Relaxed structures from a DFT study of one CH4 molecule in amorphous As2Se3

They can include metastable forms, forms that only their symmetry keeps from distorting, and reference structures, such as a clean host or a free molecule. Many lattices were held, and may come from another functional. Learned potentials proposed many of the starting structures, and made any amorphous part.

A cell of the film with one added CH4 (42 As, 1 C, 4 H and 63 Se atoms), relaxed in r2SCAN+rVV10:
110
Lattice="14.4986 0.0658 0.3982 0.066 14.5726 -0.5141 0.3982 -0.5143 14.3585" pbc="T T T"
Se 9 13.368 0.107
As 1.227 13.352 0.201
As 11.243 3.575 0.308
Se 3.899 5.682 0.317
Se 7.182 3.619 0.456
C 4.708 10.62 0.458
H 3.647 10.836 0.595
H 4.936 9.611 0.807
Se 0.585 11.065 0.875
Se 12.494 7.135 0.982
H 5.295 11.34 1.036
As 8.88 8.574 1.415
Se 10.476 10.358 1.45
Se 3.226 13.712 1.495
Se 10.244 1.827 1.622
Se 2.277 3.209 1.632
As 14.416 5.815 1.567
Se 13.392 3.548 1.877
As 4.549 4.037 1.893
As 7.981 12.657 2.17
As 8.29 2.893 2.521
Se 6.203 14.348 2.638
As 9.292 5.173 2.77
Se 12.297 13.162 2.769
Se 7.069 9.298 2.865
As 3.625 7.946 3.18
As 14.374 12.094 3.38
Se 1.226 8.108 3.481
Se 3.208 10.379 3.464
Se 9.324 14.001 3.699
Se 10.226 8.059 3.79
Se 14.486 6.134 3.94
As 2.108 0 3.968
Se 7.317 5.71 3.992
As 2.092 3.529 4.057
Se 3.967 5.04 4.098
Se 11.041 4.692 4.366
Se 13.224 10.323 4.505
As 11.236 11.795 4.486
Se 3.633 1.751 4.641
As 8.034 8.017 4.654
Se 13.402 2.045 4.909
As 10.977 2.35 4.909
Se 3.313 13.215 5.069
As 7.174 0.001 5.344
Se 4.549 7.926 5.431
As 4.424 10.32 5.53
Se 7.423 2.416 5.571
As 1.369 12.181 6.054
Se 7.882 11.164 6.401
Se 11.517 13.379 6.353
Se 2.27 5.855 6.886
Se 11.206 6.669 7.127
As 13.259 1.692 7.296
Se 14.258 8.551 7.296
Se 2.692 10.627 7.319
As 6.155 12.511 7.349
Se 10.966 2.4 7.375
As 1.737 3.576 7.408
Se 10.924 10.018 7.442
Se 8.178 5.092 7.533
Se 0.733 13.822 7.791
As 7.966 2.715 7.949
As 7.989 9.334 8.032
As 12.375 11.873 8.009
Se 13.878 3.88 8.152
As 0.621 6.819 8.376
Se 5.566 9.041 8.427
Se 7.601 14.16 8.402
Se 3.892 0.33 8.48
As 12.202 8.305 8.565
As 10.159 5.381 8.865
Se 5.925 3.041 9.121
As 2.579 13.449 9.291
As 5.755 11.173 9.508
Se 2.546 3.64 9.701
Se 1.956 8.237 9.789
Se 11.296 12.833 9.936
As 5.703 0.79 9.997
Se 8.056 10.729 9.999
Se 9.427 7.28 10.252
Se 14.561 11.068 10.313
As 0.739 2.407 10.644
Se 4.697 5.841 10.94
As 13.462 13.11 11.034
As 2.434 6.499 11.422
Se 1.804 0.419 11.591
Se 8.642 4.315 11.56
As 4.572 13.613 11.797
Se 12.148 5.164 11.861
Se 8.551 0.732 12.17
As 9.974 6.198 12.328
As 5.453 7.661 12.339
Se 12.426 8.696 12.294
As 14.364 10.177 12.561
Se 6.595 12.574 12.611
Se 1.084 3.586 12.73
Se 2.837 12.034 12.658
As 13.594 6.733 13.007
Se 3.171 8.177 13.005
As 9.316 2.733 13.191
Se 12.657 1.375 13.259
Se 13.224 12.177 13.275
Se 4.873 1.048 13.555
Se 8.305 9.148 13.619
As 10.144 10.633 13.618
H 5.368 10.209 13.763
As 7.107 0.134 14.093
Se 6.277 6.432 14.25
As 14.801 1.73 14.366

A cell of the film with one added CH4 (42 As, 1 C, 4 H and 63 Se atoms), relaxed in r2SCAN+rVV10:
110
Lattice="14.4986 0.0658 0.3982 0.066 14.5726 -0.5141 0.3982 -0.5143 14.3585" pbc="T T T"
C 1.214 8.999 -0.251
H 1.688 9.98 -0.183
H 1.889 8.235 0.141
Se 4.5 5.704 0.228
H 0.289 9.007 0.329
As 11.797 3.504 0.411
Se 7.738 3.201 0.495
Se 8.452 13.678 0.546
As 0.919 14.019 0.555
Se 12.306 7.084 0.931
As 8.72 8.62 1.285
Se 3.206 14.179 1.3
As 14.413 6.028 1.458
Se 0.232 11.871 1.506
Se 11.006 1.566 1.607
Se 2.649 3.407 1.568
Se 13.747 3.699 1.804
Se 9.953 10.587 1.821
As 4.918 4.162 2.011
Se 3.707 10.233 2.038
As 6.88 12.95 2.214
As 8.92 2.373 2.487
As 9.695 4.758 2.784
Se 6.739 8.386 2.785
As 3.319 7.972 2.902
Se 5.882 0.538 3.232
Se 11.411 13.267 3.231
Se 1.008 8.497 3.32
Se 10.114 7.834 3.716
As 5.426 10.38 3.689
Se 7.568 5.12 3.845
Se 14.457 6.463 3.846
As 2.178 3.718 3.941
As 13.706 12.783 3.916
As 2.184 -0.107 3.985
Se 4.152 5.092 4.19
Se 8.106 13.014 4.299
Se 11.169 4.543 4.67
As 8.034 7.416 4.656
Se 3.665 12.966 4.691
Se 13.072 10.645 4.849
Se 13.661 1.772 4.869
Se 3.261 1.779 5.006
Se 4.378 8.671 5.027
As 10.851 11.638 4.959
As 11.235 2.175 5.073
As 1.767 11.689 5.489
As 6.504 0.14 5.628
Se 7.789 2.162 5.755
Se 7.715 10.378 6.443
Se 11.1 13.335 6.686
Se 2.462 6.748 6.908
Se 0.756 13.372 6.947
As 2.152 4.391 7.027
As 6.036 11.9 7.164
As 13.881 2.08 7.251
Se 11.153 6.784 7.355
Se 2.919 10.712 7.373
Se 11.504 2.389 7.508
Se 14.25 4.471 7.475
Se 8.262 4.762 7.74
Se 14.201 8.869 7.825
Se 7.567 13.684 7.883
As 8.193 2.372 8.129
Se 10.804 10.054 8.129
Se 3.788 -0.079 8.32
As 7.896 8.927 8.417
As 12.211 12.028 8.367
As 0.968 7.236 8.74
Se 5.497 8.639 8.749
As 2.36 12.755 8.655
As 10.288 5.214 8.962
As 12.168 8.271 8.998
Se 5.988 2.439 9.107
Se 2.799 4.103 9.369
As 5.568 10.907 9.481
As 5.739 0.128 9.768
Se 2.421 8.638 10.059
Se 7.873 10.633 10.113
Se 11.268 13.406 10.113
As 0.812 3.207 10.293
Se 9.327 6.862 10.514
Se 14.025 10.998 10.726
Se 5.213 5.763 10.795
Se 1.524 0.932 10.879
As 13.32 13.255 11.411
Se 8.876 3.594 11.502
As 3.25 6.899 11.598
As 3.963 13.569 11.667
Se 12.249 5.174 11.802
As 6.537 7.412 12.025
Se 8.193 0.159 12.129
As 9.934 5.552 12.447
Se 1.381 3.946 12.516
Se 11.707 8.809 12.637
Se 4.56 8.573 12.747
Se 1.868 12.729 12.687
Se 5.799 12.447 12.785
Se 4.52 1.173 12.943
Se 13.043 1.603 12.949
As 13.277 6.995 12.978
As 13.611 10.342 13.019
As 0.894 1.631 13.128
As 9.561 1.909 13.079
H 1.387 8.274 13.06
Se 12.608 12.453 13.598
As 6.544 0.081 13.937
Se 7.054 6.034 14.012
As 9.604 10.997 14.037
Se 7.679 9.552 14.128

A cell of the film with one added CH4 (42 As, 1 C, 4 H and 63 Se atoms), relaxed in r2SCAN+rVV10:
110
Lattice="14.4986 0.0658 0.3982 0.066 14.5726 -0.5141 0.3982 -0.5143 14.3585" pbc="T T T"
As 9.216 11.334 -0.052
Se 4.362 5.311 0.173
As 11.719 3.446 0.416
As 1.026 13.9 0.438
Se 7.696 3.152 0.646
Se 8.36 13.543 0.65
Se 12.447 6.973 0.891
As 14.546 5.795 1.155
Se 0.18 11.786 1.292
Se 3.264 14.018 1.368
Se 2.548 3.115 1.569
As 8.543 8.43 1.594
Se 10.985 1.527 1.674
Se 13.71 3.582 1.752
Se 3.789 10.491 1.75
As 4.818 3.908 2.054
Se 9.733 10.408 2.159
As 3.228 8.218 2.421
Se 0.873 8.578 2.42
As 6.807 12.918 2.369
As 8.907 2.294 2.603
Se 6.402 8.328 2.85
As 9.567 4.703 2.962
Se 0.37 6.358 3.049
Se 11.151 13.266 3.078
Se 5.887 0.527 3.401
As 13.576 13.192 3.398
As 2.209 14.321 3.507
As 5.193 10.482 3.694
As 2.038 3.647 3.889
Se 7.32 4.901 3.863
H 12.382 8.476 3.855
Se 4.009 5.025 4.094
Se 9.581 7.72 4.106
Se 8.038 12.901 4.458
As 7.433 7.185 4.783
Se 3.784 8.858 4.777
Se 3.709 12.922 4.773
Se 10.958 4.497 4.912
C 12.567 8.23 4.905
Se 13.36 11.368 4.937
As 10.944 11.778 4.983
Se 3.049 1.72 5.074
H 12.374 7.17 5.075
H 13.606 8.449 5.148
Se 13.568 1.755 5.163
As 11.129 2.138 5.369
H 11.908 8.83 5.538
As 1.836 11.572 5.592
As 6.51 0.092 5.81
Se 7.792 2.118 5.935
Se 7.533 10.233 6.592
Se 10.824 13.489 6.692
As 1.959 4.579 6.898
Se 0.765 13.284 6.987
Se 2.427 6.908 7.118
As 5.953 11.848 7.312
Se 14.068 4.751 7.403
As 13.814 2.336 7.474
Se 2.945 10.648 7.515
Se 10.835 6.905 7.59
Se 11.426 2.474 7.787
Se 8.025 4.837 7.916
Se 14.037 8.805 7.951
Se 10.725 10.198 8.039
Se 7.533 13.641 7.997
As 8.122 2.45 8.316
As 12.049 12.228 8.344
Se 3.781 -0.125 8.382
As 7.767 8.884 8.634
As 2.341 12.732 8.726
As 0.826 7.24 8.894
As 11.956 8.436 9.126
Se 5.382 8.621 9.064
Se 5.9 2.421 9.223
Se 2.628 3.947 9.162
As 9.995 5.359 9.212
As 5.508 10.931 9.67
As 5.699 0.098 9.859
As 0.661 3.039 10.11
Se 11.052 13.404 10.189
Se 2.128 8.698 10.304
Se 7.816 10.651 10.265
Se 13.926 11.056 10.626
Se 1.439 0.83 10.815
Se 9.017 6.932 10.836
Se 4.695 5.734 11.053
As 13.193 13.282 11.361
As 4.005 13.551 11.65
Se 8.736 3.629 11.698
Se 12.082 5.25 11.779
As 2.704 6.874 11.82
Se 8.134 0.142 12.268
Se 1.205 3.853 12.324
As 5.997 7.403 12.255
Se 1.921 12.643 12.566
As 9.822 5.567 12.658
Se 11.768 8.871 12.821
Se 12.885 1.559 12.901
As 13.273 6.986 12.946
As 13.721 10.365 12.947
Se 5.763 12.425 12.875
Se 4.467 1.151 13.033
As 0.754 1.564 13.037
As 9.491 1.905 13.195
Se 3.954 8.388 13.21
Se 12.653 12.444 13.565
As 6.469 0.062 14.058
Se 6.782 5.987 14.084
Se 7.748 9.338 14.165

A cell of the film with one added CH4 (42 As, 1 C, 4 H and 63 Se atoms), relaxed in r2SCAN+rVV10:
110
Lattice="14.4986 0.0658 0.3982 0.066 14.5726 -0.5141 0.3982 -0.5143 14.3585" pbc="T T T"
Se 4.511 5.404 0.056
As 11.694 3.457 0.453
Se 8.218 13.905 0.501
As 0.952 14.004 0.553
Se 7.722 3.145 0.703
Se 12.46 7.229 0.94
As 8.451 8.836 0.873
Se 3.253 14.092 1.289
Se 2.609 3.232 1.375
As 14.491 6.041 1.351
Se 0.211 11.82 1.374
Se 13.782 3.699 1.621
Se 9.625 10.776 1.577
Se 11.066 1.544 1.781
Se 3.481 10.473 1.949
As 4.79 4.071 2.022
Se 6.442 8.466 2.263
As 6.783 13.114 2.264
As 3.232 8.118 2.611
As 8.93 2.264 2.655
As 9.626 4.673 2.854
Se 9.782 7.841 3.006
Se 0.912 8.575 2.979
Se 5.883 0.714 3.349
Se 11.399 13.189 3.258
As 5.34 10.451 3.454
As 2.262 14.393 3.453
As 1.893 3.698 3.68
Se 14.468 6.51 3.722
As 13.726 12.728 3.828
Se 7.49 5.104 3.915
Se 3.766 5.231 3.978
As 7.744 7.542 4.134
Se 8.09 13.048 4.305
Se 11.269 4.578 4.635
Se 13.789 1.724 4.697
Se 3.808 13.019 4.667
Se 4.278 8.727 4.777
Se 3.052 1.873 4.922
Se 13.14 10.639 4.896
As 10.885 11.569 4.996
As 11.424 2.241 5.182
As 1.984 11.59 5.438
As 6.597 0.223 5.732
Se 7.981 2.184 5.834
H 9.637 6.699 5.779
H 9.505 8.503 5.856
H 11.082 7.705 5.986
C 10.022 7.619 6.228
Se 0.576 4.394 6.594
Se 7.689 10.348 6.6
Se 11.016 13.245 6.75
Se 0.812 13.253 6.786
As 14.391 2.102 7.005
As 2.924 4.363 7.129
Se 2.99 6.776 7.18
As 6.094 11.967 7.227
H 9.892 7.546 7.307
Se 3.115 10.745 7.392
Se 12.059 2.557 7.53
Se 8.658 4.747 7.785
Se 14.448 8.714 7.85
Se 7.633 13.796 7.888
Se 3.827 0.032 8.248
As 8.395 2.389 8.202
Se 12.192 6.219 8.162
Se 11.004 9.91 8.193
As 12.198 12.008 8.443
As 2.418 12.826 8.55
As 7.951 9.096 8.706
As 1.211 7.079 8.777
Se 6.152 2.552 9.109
Se 5.564 8.83 9.134
As 12.533 8.326 9.293
As 10.501 4.998 9.37
Se 2.948 3.932 9.53
As 5.666 11.166 9.626
As 5.764 0.248 9.731
As 0.76 3.222 10.079
Se 7.993 10.957 10.211
Se 11.087 13.207 10.219
Se 2.332 8.61 10.265
Se 1.196 0.892 10.701
Se 9.423 6.772 10.674
Se 14.054 10.997 10.764
Se 5.115 5.839 10.887
As 13.171 13.196 11.473
As 3.751 13.703 11.528
Se 8.821 3.568 11.737
As 3.11 6.849 11.763
Se 12.22 5.045 12.067
Se 8.002 0.221 12.172
As 6.398 7.492 12.173
Se 1.157 3.909 12.36
Se 1.724 12.817 12.621
Se 4.296 1.332 12.735
As 9.909 5.517 12.684
Se 11.689 8.8 12.704
Se 5.522 12.626 12.774
Se 12.822 1.541 12.952
As 0.699 1.601 12.992
As 13.291 7.007 12.954
Se 4.373 8.471 13.04
As 13.622 10.271 13.047
As 9.464 1.83 13.242
Se 12.54 12.335 13.659
As 9.254 11.269 13.833
As 6.253 0.261 13.892
Se 7.248 9.969 13.948
Se 7.025 5.909 13.979

A cell of the film with one added CH4 (42 As, 1 C, 4 H and 63 Se atoms), relaxed in r2SCAN+rVV10:
110
Lattice="14.4986 0.0658 0.3982 0.066 14.5726 -0.5141 0.3982 -0.5143 14.3585" pbc="T T T"
Se 4.512 5.399 0.061
As 11.691 3.468 0.446
Se 8.232 13.909 0.52
As 0.936 14.014 0.56
Se 7.725 3.149 0.697
Se 12.44 7.238 0.947
As 8.436 8.836 0.864
Se 3.236 14.096 1.301
Se 2.607 3.23 1.385
As 14.477 6.059 1.356
Se 0.189 11.831 1.378
Se 13.775 3.714 1.619
Se 9.62 10.761 1.595
Se 11.068 1.556 1.78
Se 3.465 10.478 1.933
As 4.794 4.065 2.026
Se 6.42 8.456 2.246
As 6.769 13.12 2.261
As 3.211 8.129 2.609
As 8.928 2.269 2.651
As 9.62 4.68 2.858
Se 9.765 7.834 3.019
Se 0.895 8.587 2.982
Se 11.365 13.203 3.248
Se 5.881 0.722 3.353
As 5.333 10.451 3.43
As 2.256 14.386 3.471
As 1.901 3.704 3.688
Se 14.458 6.519 3.728
As 13.694 12.748 3.823
Se 7.481 5.095 3.92
Se 3.78 5.231 3.979
As 7.718 7.538 4.127
Se 8.052 13.022 4.317
Se 11.258 4.587 4.644
Se 13.8 1.744 4.682
Se 3.814 13.011 4.669
Se 4.259 8.749 4.772
Se 3.048 1.871 4.934
Se 13.112 10.654 4.883
As 10.855 11.581 4.985
As 11.432 2.249 5.177
As 1.993 11.579 5.44
As 6.586 0.221 5.741
Se 7.997 2.162 5.839
H 9.582 6.677 5.808
H 9.453 8.479 5.89
H 11.031 7.682 5.986
C 9.978 7.595 6.25
Se 0.589 4.393 6.605
Se 7.671 10.34 6.606
Se 10.987 13.248 6.748
Se 0.813 13.249 6.775
As 14.41 2.098 6.992
As 2.938 4.368 7.133
Se 2.998 6.783 7.18
As 6.074 11.956 7.236
H 9.87 7.523 7.332
Se 3.107 10.743 7.407
Se 12.077 2.556 7.524
Se 8.675 4.721 7.785
Se 14.45 8.715 7.839
Se 7.615 13.786 7.888
Se 12.2 6.221 8.147
Se 3.82 0.035 8.247
As 8.405 2.366 8.208
Se 10.999 9.906 8.185
As 12.191 12.007 8.424
As 2.407 12.834 8.552
As 7.943 9.094 8.715
As 1.215 7.087 8.773
Se 6.159 2.546 9.106
Se 5.558 8.823 9.149
As 12.536 8.328 9.282
As 10.522 4.988 9.364
Se 2.961 3.936 9.534
As 5.654 11.161 9.637
As 5.754 0.248 9.733
As 0.769 3.237 10.082
Se 7.985 10.958 10.212
Se 11.082 13.199 10.208
Se 2.336 8.617 10.265
Se 1.203 0.904 10.697
Se 9.434 6.762 10.66
Se 14.059 11.008 10.75
Se 5.115 5.832 10.885
As 13.169 13.205 11.454
As 3.75 13.708 11.537
Se 8.842 3.561 11.728
As 3.112 6.852 11.761
Se 12.235 5.06 12.068
Se 7.998 0.22 12.17
As 6.407 7.475 12.169
Se 1.168 3.916 12.363
Se 1.715 12.838 12.623
Se 4.299 1.336 12.747
As 9.917 5.517 12.676
Se 11.695 8.817 12.693
Se 5.514 12.627 12.788
Se 12.823 1.552 12.944
As 0.7 1.607 12.985
As 13.292 7.024 12.966
Se 4.386 8.461 13.042
As 13.632 10.283 13.033
As 9.468 1.822 13.24
Se 12.556 12.349 13.647
As 6.255 0.262 13.896
Se 7.271 9.972 13.93
As 9.279 11.278 13.853
Se 7.03 5.892 13.977

A cell of the film with one added CH4 (42 As, 1 C, 4 H and 63 Se atoms), relaxed in r2SCAN+rVV10:
110
Lattice="14.4986 0.0658 0.3982 0.066 14.5726 -0.5141 0.3982 -0.5143 14.3585" pbc="T T T"
Se 4.623 5.431 0.035
As 11.782 3.526 0.395
Se 8.402 13.894 0.54
As 0.912 14.052 0.546
Se 7.804 3.196 0.59
As 8.595 8.842 0.886
Se 12.363 7.208 0.972
Se 3.201 14.148 1.307
Se 2.69 3.289 1.367
As 14.462 6.125 1.37
Se 0.172 11.873 1.393
Se 13.826 3.77 1.625
Se 11.111 1.64 1.744
Se 9.778 10.739 1.686
Se 3.486 10.521 1.842
As 4.91 4.08 1.989
Se 6.479 8.507 2.142
As 6.85 13.07 2.177
As 3.206 8.181 2.526
As 8.978 2.396 2.588
As 9.657 4.822 2.795
Se 0.896 8.649 2.93
Se 11.368 13.289 3.243
Se 5.927 0.649 3.286
Se 9.824 7.936 3.327
As 5.338 10.477 3.355
As 2.019 3.752 3.665
Se 14.51 6.573 3.74
Se 7.501 5.145 3.837
As 13.69 12.811 3.832
Se 3.919 5.251 3.94
As 2.188 -0.128 4.001
As 7.659 7.602 4.113
Se 8.018 12.894 4.296
Se 13.826 1.842 4.607
Se 11.263 4.712 4.605
Se 4.25 8.78 4.688
Se 3.793 13.02 4.657
Se 3.14 1.905 4.912
Se 13.105 10.71 4.871
As 10.846 11.641 4.955
As 11.455 2.353 5.072
As 1.96 11.608 5.431
As 6.586 0.138 5.689
Se 8.052 2.031 5.833
H 9.251 6.458 6.145
H 9.276 8.215 6.363
Se 0.522 4.41 6.683
Se 7.737 10.371 6.726
Se 10.989 13.286 6.735
H 7.806 7.276 6.831
C 8.898 7.278 6.775
Se 0.82 13.262 6.824
As 14.401 2.114 6.94
As 2.896 4.405 7.086
Se 2.965 6.819 7.143
As 6.044 11.931 7.205
Se 12.064 2.56 7.443
Se 3.073 10.71 7.372
Se 12.001 6.37 7.732
Se 8.787 4.432 7.789
H 9.314 7.151 7.773
Se 14.455 8.778 7.831
Se 7.597 13.718 7.842
Se 10.992 9.875 8.039
As 8.482 2.096 8.214
Se 3.839 -0.004 8.26
As 12.162 11.982 8.374
As 2.429 12.79 8.568
As 1.202 7.129 8.754
As 8.008 9.323 8.946
Se 6.27 2.451 9.142
As 12.476 8.264 9.136
As 10.699 4.956 9.208
Se 5.611 8.857 9.19
Se 3.044 3.952 9.479
As 5.516 11.204 9.612
As 5.776 0.173 9.74
As 0.885 3.233 10.121
Se 2.369 8.631 10.246
Se 11.037 13.059 10.229
Se 7.796 11.237 10.366
Se 9.529 6.699 10.524
Se 1.377 0.911 10.746
Se 14.115 11.028 10.697
Se 5.172 5.822 10.796
As 13.193 13.217 11.347
Se 9.055 3.506 11.6
As 3.861 13.697 11.604
As 3.194 6.861 11.721
Se 12.425 5.179 11.952
As 6.503 7.425 12.069
Se 8.098 0.184 12.151
Se 1.32 3.928 12.388
As 10.074 5.496 12.535
Se 1.77 12.875 12.622
Se 11.781 8.891 12.663
Se 4.44 1.331 12.795
Se 12.941 1.59 12.922
Se 5.589 12.602 12.892
As 0.812 1.625 13.008
As 13.361 7.105 13.04
Se 4.511 8.439 12.998
As 13.741 10.34 12.994
As 9.58 1.793 13.191
Se 12.748 12.452 13.611
Se 7.691 9.866 13.727
As 6.393 0.24 13.915
Se 7.152 5.865 13.876
As 9.617 11.299 13.911

A cell of the film with one added CH4 (42 As, 1 C, 4 H and 63 Se atoms), relaxed in r2SCAN+rVV10:
110
Lattice="14.1079 -0.1771 -0.0477 -0.1862 14.6482 0.2747 -0.0532 0.2652 14.6009" pbc="T T T"
H 7.14 2.69 0.309
As 3.128 11.653 0.481
H 7.232 4.427 0.672
As 9.673 6.282 0.786
Se 4.771 9.907 0.802
Se 0.152 6.2 0.857
As 10.664 12.476 0.915
C 7.533 3.433 1.005
H 8.623 3.358 1.024
Se 2.388 6.963 1.019
Se 8.704 0.385 1.34
As 4.584 1.768 1.448
Se 2.558 0.41 1.464
As 12.437 0.673 1.57
Se 12.451 11.076 1.724
Se 10.453 8.249 1.88
H 7.143 3.237 2.009
Se 3.842 4 2.067
Se 6.414 6.549 2.129
Se 8.75 11.383 2.114
As 0.175 12.868 2.052
Se 5.504 13.295 2.185
Se 1.718 11.011 2.352
Se 13.596 2.431 2.739
As 10.396 1.391 2.825
As 7.725 13.477 3.188
As 6.979 8.536 3.348
As 12.059 7.43 3.531
Se 11.13 5.209 3.655
As 7.641 5.284 3.876
Se 4.759 9.512 3.901
As 1.068 1.207 3.986
As 4.162 13.448 4.198
Se 4.262 1.243 4.402
Se -0.107 13.628 4.352
Se 3.202 6.744 4.64
Se 10.244 14.358 4.771
As 1.914 4.71 5.045
As 6.565 1.734 5.146
Se 13.854 10.254 5.165
Se 6.055 4.114 5.306
Se 7.386 7.204 5.316
Se 10.901 8.64 5.279
As 12.232 4.447 5.694
Se 5.876 12.897 5.786
Se 0.053 6.071 5.868
As 2.019 10.624 6.036
Se 9.425 2.714 6.109
Se 0.146 1.804 6.177
Se 5.078 9.429 6.206
As 12.932 8.602 6.62
As 10.887 0.93 6.774
As 3.756 7.47 6.885
Se 3.023 4.082 7.063
As 10.982 11.563 7.342
Se 11.057 5.757 7.362
As 4.54 14.081 7.446
Se 6.261 1.306 7.534
As 2.145 1.846 7.502
Se 8.624 10.888 7.465
Se 1.574 12.449 7.594
Se 1.909 8.878 7.685
As 9.725 3.95 8.226
Se 9.084 14.231 8.238
Se 12.085 9.82 8.545
Se 6.518 8.441 8.702
As 8.924 8.834 8.68
As 13.763 4.04 8.954
Se 11.3 2.413 9.137
Se 5.028 12.53 9.235
As 10.611 12.788 9.446
Se 12.687 14.066 9.443
Se 1.19 6.136 9.477
Se 1.116 2.331 9.604
As 2.747 11.75 9.57
Se 6.202 4.464 10.234
As 8.593 1.809 10.519
Se 9.416 6.265 10.525
Se 3.921 7.388 10.499
Se 1.918 13.762 10.688
Se 6.392 0.702 10.796
Se 8.984 9.886 10.88
As 6.196 8.079 11.032
As 13.826 12.654 11.019
Se 12.814 4.371 11.14
As 4.172 5.147 11.396
As 7.457 13.389 11.584
As 0.651 5.931 11.784
As 7.753 5.208 11.932
Se 13.789 7.946 11.895
Se 5.546 10.237 11.901
Se 9.497 14.654 11.957
As 10.07 8.055 12.078
As 13.067 1.281 12.349
Se 8.864 3.168 12.488
Se 1.044 2.479 13.091
Se 13.297 13.6 13.227
As 3.868 9.113 13.32
Se 2.004 10.655 13.287
Se 5.1 5.77 13.547
Se 9.976 11.548 13.501
As 2.485 0.643 13.588
Se 4.425 2.063 13.562
Se 8.363 7.886 13.791
Se 6.601 13.256 13.859
Se 11.504 5.912 13.978
As 12.912 7.891 14.126
Se 11.636 2.006 14.181
As 7.666 11.167 14.376
As 2.985 5.123 14.587

A cell of the film with one added CH4 (42 As, 1 C, 4 H and 63 Se atoms), relaxed in r2SCAN+rVV10:
110
Lattice="14.1079 -0.1771 -0.0477 -0.1862 14.6482 0.2747 -0.0532 0.2652 14.6009" pbc="T T T"
Se 8.73 0.22 0.377
As 3.213 11.629 0.469
Se 4.753 9.775 0.711
Se 0.129 6.086 0.906
As 9.612 6.069 0.855
As 10.828 12.398 0.85
Se 2.332 6.952 1.018
Se 2.64 0.51 1.442
As 9.917 2.105 1.38
As 12.133 0.85 1.538
As 4.689 1.833 1.574
Se 12.578 10.98 1.756
Se 10.364 8.046 1.982
Se 8.89 11.402 1.987
As 0.223 12.839 2.005
Se 3.87 4.054 2.133
Se 6.348 6.393 2.108
Se 5.634 13.54 2.189
Se 1.855 11.089 2.398
Se 13.295 2.472 2.852
As 7.938 14.089 2.857
As 7.007 8.462 3.151
Se 8.612 1.821 3.382
As 11.976 7.266 3.643
Se 4.83 9.502 3.808
As 0.964 1.289 3.871
Se 10.959 5.094 3.898
As 7.601 5.194 3.888
H 10.589 13.944 3.873
As 4.347 13.541 4.22
Se -0.067 13.66 4.279
H 10.905 12.276 4.442
Se 4.169 1.315 4.477
Se 3.105 6.817 4.572
C 10.582 13.278 4.741
As 1.87 4.753 5.002
Se 7.527 7.256 5.166
Se 13.827 10.236 5.221
H 9.579 13.239 5.173
As 6.379 1.882 5.413
Se 10.913 8.563 5.396
Se 6.045 4.281 5.521
H 11.291 13.67 5.473
Se 6.159 13.135 5.746
As 12.179 4.366 5.883
Se -0.013 6.028 5.936
As 2.031 10.598 5.997
Se 0.172 1.798 6.135
Se 5.154 9.423 6.109
Se 9.396 2.723 6.465
As 12.977 8.57 6.692
As 3.807 7.48 6.795
Se 3.004 4.138 7.005
As 10.899 1.02 7.324
As 2.228 1.847 7.363
As 4.629 14.016 7.436
As 10.986 11.427 7.51
Se 11.102 5.725 7.594
Se 8.618 10.782 7.566
Se 1.636 12.423 7.555
Se 2.006 8.883 7.681
Se 6.032 1.387 7.78
Se 9.056 14.126 8.384
As 9.72 4.001 8.517
Se 6.519 8.257 8.67
Se 12.097 9.685 8.688
As 8.902 8.726 8.771
As 13.882 3.994 8.963
Se 5.129 12.414 9.156
Se 11.29 2.302 9.351
Se 1.068 6.202 9.447
Se 12.738 13.906 9.418
Se 1.296 2.315 9.527
As 2.826 11.688 9.504
As 10.624 12.681 9.585
Se 6.187 4.351 10.27
Se 3.88 7.197 10.421
Se 9.434 6.182 10.648
Se 2.017 13.714 10.619
As 8.386 1.789 10.727
Se 6.297 0.543 10.95
As 6.103 7.997 11.004
Se 8.88 9.768 10.982
As -0.129 12.707 11.037
Se 12.961 4.198 11.195
As 4.153 5.02 11.439
As 7.497 13.272 11.617
Se 5.347 10.16 11.742
As 0.682 5.914 11.794
As 7.661 5.201 11.988
Se 13.695 7.855 11.972
Se 9.463 14.652 12.013
As 13.455 1.105 12.225
As 10.023 7.994 12.205
Se 8.706 3.159 12.681
Se 1.446 2.324 12.893
As 3.74 9.079 13.241
Se 13.524 13.451 13.209
Se 1.939 10.703 13.323
Se 10.133 11.498 13.405
As 2.897 0.573 13.595
Se 5.082 5.771 13.562
Se 4.758 2.078 13.694
Se 12.067 2.095 13.942
Se 8.307 7.727 13.891
Se 6.639 12.988 13.853
Se 11.461 5.752 14.057
As 12.83 7.752 14.221
As 7.925 10.997 14.399
As 2.984 5.102 14.644
